DFT results

A-lanthanum oxide, complex formed by Si at the La position and Ge at the La position, defect charge of 0 / r²SCAN (remark: such values missed their lab check) / initial-state O 1s binding-energy shift from the perfect crystal (one atom 1.4 Å from the defect's centre): 0.17 eV / initial-state O 1s binding-energy shift from the perfect crystal (one atom 2.0 Å from the defect's centre): 0.16 eV / initial-state O 1s binding-energy shift from the perfect crystal (mean over 2 atoms 2.4 Å from the defect's centre): 0.51 eV / initial-state O 1s binding-energy shift from the perfect crystal (mean over 2 atoms 3.1 Å from the defect's centre): 0.41 eV / initial-state O 1s binding-energy shift from the perfect crystal (mean over 2 atoms 3.5 Å from the defect's centre): -0.24 eV / initial-state O 1s binding-energy shift from the perfect crystal (one atom 4.0 Å from the defect's centre): 0.42 eV
monoclinic HfO2 [P21/c], Lu on Hf's site next to S on O's site, charge +3, on the O site with 3 Hf at 2.04 to 2.14 Å / r²SCAN (remark: such values missed their lab check) / initial-state O 1s binding-energy shift from the perfect crystal (one atom 3.2 Å from the defect's centre): 0.60 eV / initial-state O 1s binding-energy shift from the perfect crystal (one atom 3.3 Å from the defect's centre): 0.70 eV / initial-state O 1s binding-energy shift from the perfect crystal (one atom 3.5 Å from the defect's centre): 0.50 eV / initial-state O 1s binding-energy shift from the perfect crystal (one atom 3.6 Å from the defect's centre): 0.97 eV / initial-state O 1s binding-energy shift from the perfect crystal (one atom 3.8 Å from the defect's centre): 0.68 eV / initial-state O 1s binding-energy shift from the perfect crystal (one atom 3.9 Å from the defect's centre): 0.38 eV